DFT results

KRb2Sc3Te6 (Cm, No. 8) by r2SCAN (remark: doubtful) -> electron band mass 0.75 m₀
Cu2MnSiS3Te (Cm, No. 8) by HSE06 (remark: not the ground state) -> atomic volume 20.8 Å³/atom
Pb2TeSe4S2 (C2) by r2SCAN+rVV10 -> density 6.455 g/cm^3, average distance from each atom to its closest neighbor 2.550 Å, lattice parameter along the a axis 7.341 Å, unit-cell parameter b 12.24 Å, cell parameter along the c axis 5.320 Å, cell angle beta (conventional cell) 97.03 degrees
Zr2TiSiO8 (Imm2), on the lattice of Zr2TiGeO8 by HSE06 -> calculated minimum direct energy gap 3.935 eV
Cu2InAlO4 (C2/m, No. 12) by PET-OMAD-S (machine-learned potential) (remark: without LO-TO splitting) -> highest Γ-point phonon frequency 696 cm⁻¹
Ba2ScAlO5 (Imma) by r2SCAN (remark: without LO-TO splitting) -> highest Γ-point phonon frequency 838 cm⁻¹
W3Te4S2 (P1, No. 1) by HSE06 -> hole conductivity effective mass (directional harmonic mean) 1.006 m₀
Cu7Si (Fm-3m, No. 225), under uniaxial strain of +0.5% in the [110] direction by PET-OMAD-S (machine-learned potential) -> lowest zone-center optical phonon frequency (negative if imaginary) 87.94 cm⁻¹
BaSr2O3 (Immm, No. 71) by LDA -> heat of formation -2.97 eV atom⁻¹
Ge2Si (P-3m1, No. 164), +1.5% isotropic strain within the (0001) plane by GFN1-xTB (tight binding) -> atomic volume 23.9 Å³/atom
L12 Ni3Sn by PBEsol+DMFT -> largest long-lived d-shell local moment in the paramagnetic state 0.093 Bohr magnetons, largest instantaneous d-electron local moment 0.986 Bohr magnetons, m*/m_band 1.607
Si3C (C2/m, No. 12), -0.75% isotropic strain within the (001) plane by PBEsol -> lattice parameter along the a axis 12.64 Å, unit-cell parameter b 3.307 Å, cell parameter along the c axis 6.124 Å, density 2.757 g/cm^3, average distance from each atom to its closest neighbor 1.955 Å, shortest Si nearest-neighbour distance 1.967 Å